{"formula": "alpha-Al2O3", "sg": "R-3c", "case": "C on Al's site next to F on O's site, in its lowest form at each charge", "xc": "r2SCAN", "remark": "the supercell may bias an open shell's anisotropy; not checked against measurements", "linear strain dependence of the formation energy under in-plane biaxial tension on (001), defect charge +1, Fermi level pinned at the valence band edge [meV/%]": 223, "strain derivative of the defect formation energy for uniaxial stress along [100] (tensile strain positive), charge state +1, E_F at the VBM, minimum over defect orientations [meV/%]": 70, "max ∂E_form/∂ε for [100] uniaxial stress, tension positive, maximum taken over orientations, charge state q = +1, ε_F = VBM [meV/%]": 92}
{"formula": "InGaZnO4", "sg": "P2/m, monoclinic", "case": "V_{O}-V_{Zn}, with its cations ordered, in its lowest form at each charge", "xc": "HSEsol", "remark": "the supercell may bias an open shell's anisotropy; not checked against measurements", "linear strain dependence of the formation energy under in-plane biaxial tension on (001), defect charge +1, Fermi level pinned at the valence band edge [meV/%]": -101, "first derivative of the defect formation energy with respect to tensile strain, [100] uniaxial stress, q = +1, Fermi level pinned at the top of the valence band [meV/%]": -71}
{"formula": "monoclinic HfO2", "case": "point defect C_{O}, in its lowest form at each charge", "xc": "HSE06", "remark": "the supercell may bias an open shell's anisotropy; not checked against measurements", "linear strain dependence of the formation energy under in-plane biaxial tension on (001), defect charge +1, Fermi level pinned at the valence band edge [meV/%]": -85, "first derivative of the defect formation energy with respect to tensile strain, [100] uniaxial stress, q = +1, Fermi level pinned at the top of the valence band [meV/%]": -18}
{"formula": "β-Ga2O3", "case": "point defect Be_{Ga}, in its lowest form at each charge", "xc": "HSE06", "remark": "the supercell may bias an open shell's anisotropy; not checked against measurements", "biaxial strain coefficient of the formation energy, (001) plane, tensile strain positive, charge state q = 0 [meV/%]": 139, "formation energy change per unit tensile strain under [100] uniaxial stress, defect charge 0 [meV/%]": 27}
{"formula": "MgO", "sg": "Fm-3m, cubic", "case": "point defect B_{Mg}, in its lowest form at each charge", "xc": "HSE06", "remark": "the supercell may bias an open shell's anisotropy; not checked against measurements", "biaxial strain coefficient of the formation energy, (001) plane, tensile strain positive, charge state q = 0 [meV/%]": -37, "strain derivative of the defect formation energy for uniaxial stress along [110] (tensile strain positive), charge state 0, minimum over defect orientations [meV/%]": -49, "highest slope of formation energy vs. tensile strain among defect orientations, uniaxial stress along [110], charge 0 [meV/%]": 14}
{"formula": "beta-Si3N4", "case": "O_{N}-Si_{N}, in its lowest form at each charge", "xc": "DD-r2SCAN", "remark": "the supercell may bias an open shell's anisotropy; not checked against measurements", "linear strain dependence of the formation energy under in-plane biaxial tension on (001), defect charge -1, Fermi level pinned at the valence band edge [meV/%]": -180, "strain derivative of the defect formation energy for uniaxial stress along [100] (tensile strain positive), charge state -1, E_F at the VBM, minimum over defect orientations [meV/%]": -124, "max ∂E_form/∂ε for [100] uniaxial stress, tension positive, maximum taken over orientations, charge state q = -1, ε_F = VBM [meV/%]": 36}
{"formula": "A-type La2O3", "case": "point defect F_{O}, in its lowest form at each charge", "xc": "HSE06", "remark": "unreliable, as a carrier is only weakly bound; not checked against measurements", "linear strain dependence of the formation energy under in-plane biaxial tension on (001), defect charge -1, Fermi level pinned at the valence band edge [meV/%]": -134, "strain derivative of the defect formation energy for uniaxial stress along [100] (tensile strain positive), charge state -1, E_F at the VBM, minimum over defect orientations [meV/%]": -24, "max ∂E_form/∂ε for [100] uniaxial stress, tension positive, maximum taken over orientations, charge state q = -1, ε_F = VBM [meV/%]": -22}
{"formula": "ordered Hf0.5Zr0.5O2", "sg": "Pc, monoclinic", "case": "W_{Hf}-H_{i}, an ordered alloy, in its lowest form at each charge", "xc": "HSE06", "remark": "the supercell may bias an open shell's anisotropy; not checked against measurements", "biaxial strain coefficient of the formation energy, (001) plane, tensile strain positive, charge state q = 0 [meV/%]": 5, "formation energy change per unit tensile strain under [100] uniaxial stress, defect charge 0 [meV/%]": 16}
{"formula": "rutile GeO2", "sg": "P42/mnm, tetragonal", "case": "point defect Ni_{Ge}, in its lowest form at each charge", "xc": "r2SCAN", "remark": "the supercell may bias an open shell's anisotropy; not checked against measurements", "linear strain dependence of the formation energy under in-plane biaxial tension on (001), defect charge -2, Fermi level pinned at the valence band edge [meV/%]": -119, "first derivative of the defect formation energy with respect to tensile strain, [100] uniaxial stress, q = -2, Fermi level pinned at the top of the valence band [meV/%]": -31}
{"formula": "sinoite (Si2N2O)", "case": "point defect Cr_{Si}, in its lowest form at each charge", "xc": "r2SCAN", "remark": "the supercell may bias an open shell's anisotropy; not checked against measurements", "biaxial strain coefficient of the formation energy, (001) plane, tensile strain positive, charge state q = 0 [meV/%]": -97, "formation energy change per unit tensile strain under [100] uniaxial stress, defect charge 0 [meV/%]": -58}
{"formula": "monoclinic ZrO2", "case": "point defect Si_{Zr}, in its lowest form at each charge", "xc": "r2SCAN", "remark": "the supercell may bias an open shell's anisotropy; not checked against measurements", "linear strain dependence of the formation energy under in-plane biaxial tension on (001), defect charge -1, Fermi level pinned at the valence band edge [meV/%]": -23, "first derivative of the defect formation energy with respect to tensile strain, [100] uniaxial stress, q = -1, Fermi level pinned at the top of the valence band [meV/%]": -79}
{"formula": "bixbyite In2O3", "case": "point defect Sc_{In}, in its lowest form at each charge", "xc": "HSEsol", "remark": "the supercell may bias an open shell's anisotropy; not checked against measurements", "min. slope of formation energy vs. (001) biaxial tensile strain across orientational variants of the defect, q = +1, E_F = VBM [meV/%]": -34, "(dE_f/dε_∥)_max over orientations, (001) biaxial strain, tension positive, q = +1, E_F = E_VBM [meV/%]": 40, "strain derivative of the defect formation energy for uniaxial stress along [110] (tensile strain positive), charge state +1, E_F at the VBM, minimum over defect orientations [meV/%]": -13, "max ∂E_form/∂ε for [110] uniaxial stress, tension positive, maximum taken over orientations, charge state q = +1, ε_F = VBM [meV/%]": 29}
{"formula": "alpha-quartz SiO2", "sg": "P3221, trigonal", "case": "point defect Ir_{i}, in its lowest form at each charge", "xc": "r2SCAN", "remark": "the supercell may bias an open shell's anisotropy; not checked against measurements", "biaxial strain coefficient of the formation energy, (001) plane, tensile strain positive, charge state q = 0 [meV/%]": -95, "strain derivative of the defect formation energy for uniaxial stress along [100] (tensile strain positive), charge state 0, minimum over defect orientations [meV/%]": -53, "highest slope of formation energy vs. tensile strain among defect orientations, uniaxial stress along [100], charge 0 [meV/%]": -30}